First-principles data

| Compound | Space group | System | Theory | Remark | Isotropic ⁶⁹Ga hyperfine coupling a [MHz] | Axial ⁶⁹Ga hyperfine coupling b (A∥ = a + 2b) [MHz] |
|---|---|---|---|---|---|---|
| wurtzite GaN | P63mc | Be on Ga's site next to a vacancy of Ga, charge -2, spin 1, about C1 symmetry, nucleus: Ga with 4 N at 1.93 to 1.97 Å, 1.93 Å from the atom with the most spin | r2SCAN on HSE06 geometries | the isotropic part lacks core polarization; in a test radical the isotropic part was over 25% off the all-electron value | -60.7 | 2.09 |
| β-Ga2O3 | C2/m | Nb on Ga's site, charge +1, spin 1/2, on the Ga site with 6 O at a mean 2.00 Å, about Cs symmetry, nucleus: Ga with 4 O at 1.82 to 1.88 Å, 3.49 Å from the atom with the most spin, mean of 2 alike | PBEsol on HSE06 geometries | rough, as it's sensitive to the k-mesh; the isotropic part lacks core polarization | 5.80 | 0.59 |
| gallium arsenide | - | gallium–vacancy defect pair (Ga_As–V_As), charge 0, spin 1/2, about C1 symmetry, nucleus: Ga with 1 Ga at 2.41 Å and 3 As at 2.45 to 2.50 Å, 2.41 Å from the atom with the most spin | PBEsol on HSE06 geometries | rough, as it's sensitive to the k-mesh; the isotropic part lacks core polarization | 31.7 | 3.22 |